DFT results

Compound & Symmetry & System & Method & Remark & Defect formation energy [eV] \\
\hline
Na2BiSbTe4 & P2/m, #10 & neutral Bi-site vacancy (V_Bi), 32-atom cell, from the pure elements & optB86b-vdW & doubtful: it includes the strain energy of another functional's geometry & 3.2 \\